Calculated properties

Pd2Zn3 [P-3m1] / HSE03 (remark: without LO-TO splitting) / maximum zone-center phonon frequency (no LO-TO splitting): 212 cm^-1
Mo2TiSi3 [Amm2] / MACE-MPA-0 (machine-learned potential) / cell volume per atom: 14.1 A^3/atom
SnSi7 [Cmm2] / GFN1-xTB (tight binding) (remark: doubtful: the gap is so narrow that the bands may be crossed or inverted) / calculated lowest direct bandgap: 0.363 eV
Sc4PAsBi2 [P2/m] / PET-OMat-S (machine-learned potential) / cell volume per atom: 23.2 A^3/atom
B2NP [Pmn21] / LDA / bulk modulus B: 238 GPa
Zr2Si2TeSe [P4mm] / HSE06 (remark: without LO-TO splitting) / maximum zone-center phonon frequency (no LO-TO splitting): 349 cm^-1
Be3ZnSeTe3 [Pm], -2% biaxial strain in the (100) plane / PET-OMAD-S (machine-learned potential) (remark: without LO-TO splitting) / maximum zone-center phonon frequency (no LO-TO splitting): 541 cm^-1
YAu2Al [Fm-3m], lattice fixed to that of YAu2In / LDA / calculated band gap: 0.00 eV
CdSc2InN [P4/mmm] / MACE-MPA-0 (machine-learned potential) / cell volume per atom: 18.2 A^3/atom
BaAs2Sb [C2/m] / PET-OMAD-S (machine-learned potential) / heat of formation: -0.55 eV atom⁻¹
Au3Cu2 [C2/m] / rev-vdW-DF2 / average DOS within approximately ±0.4 eV of the Fermi level: 0.298 states/eV per atom
Mg2GeO4 [Imma], uniaxial strain ε = +1% along [001] / r²SCAN+D3(BJ) / energy difference ΔE with respect to the unstrained lattice: 0.620 meV atom⁻¹ / uniaxial stress (tension positive): 1.950 GPa
Ca2Ni [I4/mcm] / PBEsol (remark: without LO-TO splitting) / maximum zone-center phonon frequency (no LO-TO splitting): 212 cm^-1
FeIr7 [Fm-3m] / mBEEF (remark: not the ground state; doubtful) / average DOS within approximately ±0.2 eV of the Fermi level: 0.736 states/eV per atom
FrRb2Ag3As2 [R-3m] / rev-vdW-DF2 / heat of formation: -0.36 eV atom⁻¹
PtSBr2 [P21/m], biaxial ε∥ = +2%, (100) plane / vdW-DF-C09 / cell volume per atom: 23.1 A^3/atom
Zr5Al [Cmmm] / HSE06 / polycrystalline transverse sound velocity: 2.656 km/s / elastic Debye temperature θD: 316.5 K
LaAuO2 [R-3m], at 8 GPa / vdW-DF-C09 / calculated lowest direct bandgap: 2.561 eV
CdO [I4/m] / HISS / calculated lowest direct bandgap: 2.373 eV [expt.: CdO (rocksalt, Fm-3m): smallest direct gap = 2.3 eV (optical band gap)]
Rb2GaF5 [P4/mmm], lattice fixed to that of K2GaF5 / r2SCAN / ε(0): 4.6
VWO5 [P4/n] / r²SCAN+D3(BJ)-ATM / total magnetic moment per atom: 0.14 μB per atom
YGa3N4 [I-42m], on the lattice of InGa3N4 / r2SCAN (remark: without LO-TO splitting) / maximum zone-center phonon frequency (no LO-TO splitting): 683 cm^-1
LiIrSe2 [R-3m] / HSE06 / elastic Debye temperature θD: 231.4 K
CdAlSbSe [R3m], biaxial ε∥ = -3%, (0001) plane / CAM-B3LYP / lowest optical-branch frequency at the BZ center (negative for an imaginary mode): 50.75 cm^-1